{"formula": "tetragonal HfRuPtSi2", "sg": "No. 119", "case": "neutral Ru-on-Pt antisite (Ru_Pt), 45-atom supercell", "xc": "HSE06", "N(E) within ~0.4 eV of EF [states/eV per atom]": 0.299}
{"formula": "monoclinic K2CdN12", "sg": "No. 12", "xc": "HSE06", "calculated largest energy gap near the Fermi level [eV]": 4.317, "calculated gap between the highest occupied and lowest unoccupied levels [eV]": 4.317}
{"formula": "NaGaO2", "case": "(010) film, about 7 Å thick, with Ag for the outermost Na", "xc": "r2SCAN", "conduction band minimum below the vacuum level [eV]": 4.49}
{"formula": "tetragonal Zr2FeNi9", "sg": "No. 123", "case": "neutral vacancy on the Fe sublattice (V_Fe), 48-atom supercell", "xc": "r2SCAN", "average outward displacement of the defect's nearest neighbors [Å]": -0.040, "max. displacement of host atoms [Å]": 0.072}
{"formula": "monoclinic In3Ga2P4Sb", "sg": "No. 8", "xc": "MACE-MPA-0 (machine-learned potential)", "heat of formation [eV per atom]": -0.25}
{"formula": "tetragonal GdMn2Si2", "sg": "No. 139", "xc": "PBEsol+DMFT", "largest paramagnetic-state d-shell local moment at long times [Bohr magnetons]": 1.838, "largest instantaneous d-shell moment m_inst [Bohr magnetons]": 2.555}
{"formula": "monoclinic LiBeN", "sg": "No. 14", "case": "(001) face, film thickness 11.8 Å", "xc": "HSE06", "conduction band minimum below the vacuum level [eV]": 3.04}
{"formula": "Ta2WMoO11", "sg": "R3m", "xc": "rVV10", "heat of formation [eV per atom]": -2.59}
{"formula": "Fe6AlSi", "sg": "P4/mmm", "xc": "PBEsol", "N(E) within ~0.4 eV of EF [states/eV per atom]": 0.763, "spin polarization near the Fermi level [%]": -38.29, "largest on-site spin moment [Bohr magnetons]": 2.319}
{"formula": "trigonal Pt4PdCu7", "sg": "No. 164", "xc": "HSE06", "N(E) within ~0.4 eV of EF [states/eV per atom]": 0.287}
{"formula": "Pb3SeTe2", "sg": "P4/nmm", "case": "(110) surface, 9.6 Å film", "xc": "HSE06", "ionisation energy [eV]": 4.73}
{"formula": "monoclinic Rh8Pt3", "sg": "No. 12", "case": "neutral vacancy on the Rh sublattice (V_Rh) (site 2 of 4), Rh-rich environment, 33 atoms per supercell", "xc": "rSCAN", "remark": "doubtful: it includes the strain energy of another functional's geometry", "defect formation energy [eV]": 1.27}
{"formula": "tetragonal FePt2", "sg": "No. 139", "case": "(001) face, film thickness 17.0 Å", "xc": "MS-B86bl", "work function Φ [eV]": 5.06}
{"formula": "hexagonal ZrFe6Ge6", "sg": "No. 191", "case": "(10-11) face, film thickness 3.8 Å", "xc": "PBEsol", "remark": "not the ground state", "specific surface energy [J m⁻²]": 1.67}
{"formula": "Ir3Rh", "case": "slab model of the (111) surface, ~9 Å thick, outermost Rh replaced by Zr", "xc": "LDA (VWN)", "remark": "doubtful", "N(E) within ~0.2 eV of EF [states/eV per atom]": 0.903}
{"formula": "γ-Ge3N4", "sg": "Fd-3m", "case": "Rh substituting for Ge (4-fold site), 1 in 12", "xc": "HSE06", "remark": "doubtful: it includes the strain energy of another functional's geometry", "energy of substitution [eV]": 3.99}
{"formula": "orthorhombic AgPt3AlGa", "sg": "No. 26", "xc": "r2SCAN", "density [g cm⁻³]": 14.44, "average distance from each atom to its closest neighbor [Å]": 2.590, "a [Å]": 2.831, "b-axis lattice constant [Å]": 9.319, "cell parameter along the c axis [Å]": 6.886, "mean Ag–neighbor distance (12 nearest neighbors) [Å]": 2.840}
{"formula": "YRu6P4", "sg": "P-6m2", "case": "neutral Ru-on-P antisite (9-fold site), 33-atom cell", "xc": "optB88-vdW", "remark": "doubtful: the average over energy may be far from the value at the Fermi level itself, and can even change the other way", "N(E) within ~0.4 eV of EF [states/eV per atom]": 0.435}
{"formula": "cubic LiTl2FeF6", "sg": "No. 225", "xc": "PBEsol", "largest on-site spin moment [Bohr magnetons]": 4.022}
{"formula": "orthorhombic Sr2SnO4 (strontium orthostannate)", "sg": "No. 64", "case": "Lu on the Sr site (Lu_Sr), site fraction 1/8", "xc": "PBEsol", "energy of substitution [eV]": 0.19}
{"formula": "trigonal Ba3Ti2SnO9", "sg": "No. 164", "case": "neutral vacancy on the Ti sublattice (V_Ti), 30-atom supercell", "xc": "PBEsol", "remark": "doubtful: the cell isn't fully relaxed", "total spin moment ms of the cell [Bohr magnetons]": 3.999, "largest on-site spin moment [Bohr magnetons]": 0.568}
{"formula": "orthorhombic BaUO4 (barium uranate)", "sg": "No. 57", "case": "neutral vacancy on the O sublattice (V_O) (site 2 of 3), 24-atom supercell", "xc": "SOGGA11", "total spin moment ms of the cell [Bohr magnetons]": 2.001, "largest on-site spin moment [Bohr magnetons]": 0.617}
{"formula": "monoclinic Ca2Bi3", "sg": "No. 12", "xc": "PBEsol", "N(E) within ~0.2 eV of EF [states/eV per atom]": 0.468, "G_Hill [GPa]": 12.64, "VRH Young's modulus [GPa]": 34.44, "ν (Hill average)": 0.362, "longitudinal wave speed cL in a polycrystal [km/s]": 2.793, "vt (polycrystal) [km/s]": 1.299}
{"formula": "trigonal HfTaNb", "sg": "No. 156", "case": "(11-20) face, film thickness 9.4 Å", "xc": "r2SCAN", "average distance from each atom to its closest neighbor [Å]": 2.738, "vertical distance between the film's topmost and bottommost nuclei [Å]": 7.034, "shortest interatomic distance d_min [Å]": 2.675}
{"formula": "NaMnSi2O6", "sg": "C2/c", "case": "(001) surface, 10.4 Å film", "xc": "HISS", "ionisation energy [eV]": 7.87}
{"formula": "Au2SnSb2", "sg": "R-3m", "case": "(10-11) surface, 10.6 Å film", "xc": "PBEsol", "work function Φ [eV]": 4.70}
{"formula": "orthorhombic InAl3As4", "sg": "No. 24", "case": "neutral As-on-In antisite (As_In), 32-atom supercell", "xc": "HSE06", "calculated largest energy gap near the Fermi level [eV]": 0.327, "calculated gap between the highest occupied and lowest unoccupied levels [eV]": 0.327}
{"formula": "infinite-layer SrCuO2", "sg": "P4/mmm", "case": "Ca substituting for Sr, 1 in 8", "xc": "TM", "remark": "doubtful: it includes the strain energy of another functional's geometry", "energy of substitution [eV]": -0.12}
{"formula": "monoclinic InAl2Ga3Se5S", "sg": "No. 8", "xc": "r2SCAN+D3(BJ)", "heat of formation [eV per atom]": -0.75}
{"formula": "monoclinic TaNb6Mo2", "sg": "No. 12", "case": "(100) face, film thickness 9.7 Å", "xc": "r2SCAN+SOC", "work function Φ [eV]": 3.77}
{"formula": "tetragonal YScRuAg", "sg": "No. 99", "case": "(110) face, film thickness 9.3 Å", "xc": "HSE12s+SOC", "calculated E_gap [eV]": 0.00}
{"formula": "trigonal Mg3Zn8Sn", "sg": "No. 156", "case": "neutral vacancy on the Zn sublattice (V_Zn) (site 3 of 4), pure-element reservoirs, 36-atom supercell", "xc": "vdW-DF3-opt1", "remark": "doubtful: it includes the strain energy of another functional's geometry", "defect formation energy [eV]": 0.55}